| Compound | System | Method | Remark | Schottky barrier for electrons Φ_Bn (P away from the contact) [eV] | Conduction-band offset from the electrode Fermi level (P toward the interface) [eV] | Hole SBH at the interface on the tail side of the polarization vector [eV] | Hole injection barrier at the electrode to which the polarization points [eV] |
|---|---|---|---|---|---|---|---|
| orthorhombic (Pca2_1) ZrO2(001) ferroelectric capacitor with W(110) electrodes at zero bias | 8 cation planes thick, bcc W strained to fit the film, abrupt single-domain model, polarization counted from cubic fluorite, with 1/2 N added for each outermost cation at its top interface, polarized away from the top interface | PBEsol with a finer k-mesh on r2SCAN+rVV10 geometries | the same calculation in HSE06 missed its lab check | 1.22 | 1.62 | 2.64 | 2.23 |
| a shorted capacitor of polar (Pca21) HfO2 (001) between Mo(110) electrodes | 8 cation planes thick, bcc Mo strained to fit the film, abrupt single-domain model, polarization counted from cubic fluorite, with 1/2 N added for each outermost cation at its top interface, polarized away from the top interface | RPBE on r2SCAN+rVV10 geometries | the same calculation in HSE06 missed its lab check | 1.78 | 2.19 | 2.80 | 2.39 |
| a shorted capacitor of wurtzite AlN (0001) between Pt(111) electrodes | 8 cation planes thick, fcc Pt strained to fit the film, abrupt single-domain model, with 1/3 N added for each outermost cation at its top interface, polarized toward the top interface | r2SCAN+rVV10 | the same calculation in HSE06 missed its lab check; an electrode reconstructed | 3.49 | 3.01 | 1.43 | 1.90 |
| FE Hf0.5Zr0.5O2(111) (Pca2_1) between (111)-oriented rhodium plates with no voltage across them | 6 cation planes thick, ordered alloy, fcc Rh strained to fit the film, abrupt single-domain model, polarization counted from cubic fluorite, with 1/2 O removed and 1/2 F added for each outermost cation at its top interface, polarized toward the top interface | r2SCAN+rVV10 | the same calculation in HSE06 missed its lab check | 2.02 | 1.99 | 2.54 | 2.57 |